Simulation summary

compound  system  theory  remark  result
gaseous tantalum pentaiodide (TaI5)  Ta atom (bonded to 5 I), isolated molecule  PBEsol ΔSCF on r2SCAN+rVV10 geometries  its lab check passed, but lacked some of these elements; less sure for a transition metal in a compound  E_B(Ta 4f7/2) − E_B(Ta 4f7/2 of Ta bonded to 5 Cl in gas-phase TaCl₅) -1.47 eV
clean (100) facet of the cubic polymorph of TaN (distorted structure)  surface Ta atom (bonded to 5 N, and to N of the adsorbate; 0.6 Å below the adsorbate-free surface's top heavy atom; one of 2 alike) beside intact adsorbed SiMe2(NMe2)2, adsorbed at a surface density of 0.65 × 10¹⁴ per cm²  RPBE ΔSCF on r2SCAN+rVV10 geometries  its lab check passed, but had no case like this; the thin slab distorts; the surface is metastable, as it has a lower form; partly dissociated, with a bond stretched by over 18%; the slab is probably too thin, so it may be 0.4 eV off  Ta 4f7/2 relative binding energy (substrate line set to zero) -0.22 eV
low-cristobalite SiO₂ (101) facet terminated by single silanols at 4.9/nm²  Ta atom (in C10H31N5Ta; bonded to 5 N, and to O of the surface) of reacted Ta(NMe2)5 (turned into C10H31N5Ta (with H from the slab, on O)), adsorbed at a surface density of 0.61 × 10¹⁴ per cm²  r2SCAN ΔSCF on r2SCAN+rVV10 geometries  not checked against measurements; other products may be lower; less sure for a transition metal in a compound  core-level Ta 4f7/2 binding-energy shift (relative to Ta bonded to 5 N in gaseous Ta(NMe2)5) 1.03 eV; initial-state part of the Ta 4f7/2 shift (relative to Ta bonded to 5 N in gaseous Ta(NMe2)5) 1.65 eV; final-state (screening) part of the Ta 4f7/2 shift (relative to Ta bonded to 5 N in gaseous Ta(NMe2)5) -0.62 eV
pristine ruthenium (0001) substrate  Ta atom (in C8H24N4Ta; bonded to 4 N, and to Ru of the surface) of reacted Ta(NMe2)5 (split into C8H24N4Ta (on Ru) and C2H6N (on Ru)), adsorbed at a surface density of 0.99 × 10¹⁴ per cm²  PBEsol ΔSCF on r2SCAN+rVV10 geometries  not checked against measurements; other products may be lower; less sure for a transition metal in a compound  core-level Ta 4f7/2 binding-energy shift (relative to Ta bonded to 5 N in gaseous Ta(NMe2)5, after adding the adsorbate-free surface's work function) -0.05 eV